DFT results

r2SCAN meta-GGA run on Nb7Pt (space group R-3m), Au substituting for Pt, 1 in 4 finished: substitution energy E_sub = 1.34 eV
r2SCAN+D4 run on CdHg2SeTe2 (space group Cmc21), (010) surface, 7.8 Å film finished: electron affinity χ = 4.21 eV
DFT-LDA run on orthorhombic HgZnSeTe (space group Pmn21), (100) face, 8.5 Å film finished: VBM depth below vacuum = 5.30 eV
GGA-PBEsol run on orthorhombic TaW3Al12 (space group Immm) finished: volume = 15.1 Å3/atom
r2SCAN meta-GGA run on trigonal RaPbTeO6 (space group P312), (11-20) face, 5.5 Å film finished: computed E_g = 2.04 eV
GGA-PBEsol run on trigonal MgHgZn4Te6 (space group P3m1) finished: formation enthalpy = -0.40 eV per atom
r2SCAN meta-GGA run on orthorhombic europium(II) hydride (EuH2) (space group Pnma), (001) face, 6.9 Å film finished: largest local magnetic moment (spin contribution) = 6.557 Bohr magnetons
r2SCAN-L run on tetragonal CaRuIrSi2 (space group I-4m2), V_Ca[0] defect, 25-atom cell, from the pure elements (remark: doubtful: it includes the strain energy of another functional's geometry) finished: formation enthalpy = 3.46 eV
optB88-vdW run on trigonal YGaGe (space group P3m1) finished: DOS near E_F (about ±0.4 eV) = 0.199 states/eV per atom
HSE06 hybrid DFT run on CaMg5Se6 (space group C2/m) finished: computed smallest direct gap = 3.390 eV
vdW-DF-C09 run on monoclinic CaGa4 (space group C2/m) (remark: doubtful: it includes the strain energy of another functional's geometry) finished: formation enthalpy = -0.41 eV per atom
OFR2 run on monoclinic KAuS3 (space group C2/c) finished: directionally averaged hole effective mass (harmonic mean) = 1.316 m_e
OFR2 run on tetragonal LaScPd6 (space group P4/mmm) finished: DOS near E_F (about ±0.4 eV) = 0.525 states/eV per atom
MS1 run on monoclinic FrRbK2Cl4 (space group P2/m) finished: volume = 36.9 Å3/atom
HSE06 hybrid DFT run on Sc2S3 (space group Fddd) finished: computed E_g = 2.00 eV; vs measured: band gap = 2.8 eV
r2SCAN meta-GGA run on tetragonal Hf4NbZn5 (space group P4/mmm), (101) face, 9.8 Å film finished: computed E_g = 0.00 eV
GGA-PBEsol run on monoclinic V5Pd7 (space group C2/m) finished: lattice parameter a = 8.586 Å, b-axis length = 3.784 Å, c = 10.75 Å
Stillinger-Weber (force field) run on Cd4HgS2Se3 (space group R3m), (11-20) surface, 8.5 Å film finished: surface energy σ = 0.77 J m⁻²
GGA-PBEsol run on cubic SnPtGe (space group F-43m), (110) face, 11.0 Å film (remark: doubtful) finished: DOS near E_F (about ±0.2 eV) = 0.441 states/eV per atom
HSE06 hybrid DFT run on monoclinic Zn5SSe2Te2 (space group Cm) finished: computed smallest direct gap = 1.959 eV
r2SCAN meta-GGA run on GaAlSb2 (space group I-42d), Ti substituting for Al, 1 in 10 finished: lattice parameter a = 6.177 Å, c = 12.29 Å, average distance from the dopant site to its 4 nearest neighbors = 2.725 Å, relative variation of the volume per atom = 0.532 %
rVV10 run on V2WMoTe8 (space group P3m1), neutral Mo vacancy, 48-atom cell, from the pure elements (remark: doubtful: the cell isn't fully relaxed) finished: formation enthalpy = 2.63 eV
GGA-PBEsol run on rhombohedral AgCrTe2 (space group R-3m), (10-10) face, 3.4 Å film finished: surface energy σ = 0.58 J m⁻²
r2SCAN meta-GGA run on tetragonal Ag2Cu3 (space group P4/mmm), (101) face, 8.3 Å film (remark: doubtful) finished: DOS near E_F (about ±0.2 eV) = 0.317 states/eV per atom
WC run on hexagonal ZrTa4C3 (space group P63/mmc), Ge_C defect (site 1 of 2), 16.7% Ge finished: DOS near E_F (about ±0.4 eV) = 0.597 states/eV per atom
GGA-PBEsol run on cubic Cr3Ir (space group Pm-3n) finished: DOS near E_F (about ±0.4 eV) = 1.359 states/eV per atom
GGA-PBEsol run on monoclinic PdNi3 (space group C2/m) finished: isotropic Poisson ratio (VRH) = 0.316, polycrystalline P-wave velocity = 5.789 km s⁻¹, shear sound speed (polycrystalline) = 3.001 km s⁻¹, Debye temperature from elastic constants = 442.2 K
r2SCAN-L run on B2 CaPd (remark: doubtful: it includes the strain energy of another functional's geometry) finished: formation enthalpy = -0.66 eV per atom
r2SCAN meta-GGA run on monoclinic Sn3Ge4Se2Te5 (space group Cm), Sn_Se[0] defect (next to 3 Ge and 3 Sn), 42-atom cell finished: average outward displacement of the defect's nearest neighbors = -0.027 Å, maximum host-atom displacement Δr_max = 0.174 Å
PET-MAD-S 1.6 (machine-learned potential) run on orthorhombic CaCuO2 (space group Cmcm), (001) face, 3.8 Å film finished: surface energy σ = 1.22 J m⁻²
GGA-PBEsol run on monoclinic PbSi8C (space group Cm) (remark: doubtful: the cell's symmetry or starting geometry may have kept it from a lower structure) finished: volume = 19.5 Å3/atom
MACE-MPA-0 (machine-learned potential) run on orthorhombic TaV2Si6 (space group C222), Vac_Ta[0] defect, 36-atom cell, from the pure elements finished: formation enthalpy = 3.29 eV